DFT results

compound; space group; case; functional; remark; calculated band gap [eV]; experiment
monoclinic MgCd5Se5Te; Cm, No. 8; -; PBE; -; 0.7; -
Ba3HfTi2O9; Pmm2; -1.2% biaxial strain in the (100) plane; r2SCAN; -; 2.6; -
rhombohedral ordered Mg0.5Zn0.5O; R-3m, No. 166; -4.5% biaxial strain parallel to (0001); r2SCAN; -; 3.6; Mg0.5Zn0.5O (alloy): band gap = 4.5 eV (film)
Mo4Se5S3; Cm; +1% uniaxial strain along [010]; LAK; -; 1.0; -
rhombohedral NaAsF4; R-3m, No. 166; keeping the NaSbF4 lattice; PBE; -; 3.7; -
trigonal PbSi2C3; P3m1, No. 156; pressure: 6 GPa; GW (G₀W₀@PBE); -; 1.0; -
monoclinic SnZnGe2N4; Cm, No. 8; -; WC; -; 0.2; -
rhombohedral TiBiMn2O6 (titanium bismuth manganese oxide); R3, No. 146; -; revPBE; -; 0.0; -
monoclinic ordered GeS0.25Se0.25Te0.5; Pm, No. 6; Pm-ordered, unlike-pair fraction 33%; r2SCANh; -; 1.0; -
GaAlSb2; Cm; +1.6% uniaxial strain along [001]; LDA; -; 0.3; -
trigonal HgZn2SeTe2; P3m1, No. 156; +4.5% biaxial strain parallel to (10-10); GW (G₀W₀@PBEsol); doubtful: the gap is so narrow that the bands may be crossed or inverted; 0.1; -
tetragonal intermetallic Fe2CoNi; P4/mmm, No. 123; +1% (001) biaxial strain, out-of-plane dimension fixed; LDA; -; 0.0; -
As2O5; Fdd2; -; mBJ; -; 4.0; -
monoclinic intermetallic Mn2NiCo; C2/m, No. 12; pressure: 7.5 GPa; r2SCAN; -; 0.0; -
tetragonal Pb2SnHgTe4 (lead tin mercury telluride); P4/mmm, No. 123; +3% biaxial strain parallel to (110); PBEsol; -; 0.0; -
cubic intermetallic Mo3Al; Pm-3n, No. 223; keeping the V3Al lattice; PBEsol; -; 0.0; unstrained Mo3Al (A15, Pm-3n): band gap = 0 eV (a metal, no gap)
Pb2TiMoO6; I4/m; -; HSE06; -; 0.0; -
Sc2Ru3Ni3C2; P-4m2; +2% biaxial strain in the (001) plane; r2SCAN; -; 0.0; -
monoclinic ordered Sc0.8In0.2N; C2/m, No. 12; +1% biaxial strain parallel to (001); PBE; -; 0.7; -
rhombohedral Li3BiSe3 (lithium bismuth selenide); R3c, No. 161; -; PBEsol; -; 2.0; -
monoclinic SiO2; C2/c, No. 15; -; PBE; -; 5.6; SiO2 (quartz, P3121): band gap = 9.0 eV (approximate)
tetragonal Li2PtF6 (lithium platinum fluoride); P4_2/mnm, No. 136; +3% biaxial strain parallel to (001); HSE06@PBE; -; 4.7; -
CsCl-type CsAu; Pm-3m; -; PBEsol0; -; 1.8; optical gap = 2.6 eV (CsCl type, 298 K)
B7N6P; I-4m2; -; GFN1-xTB (tight binding); -; 2.1; -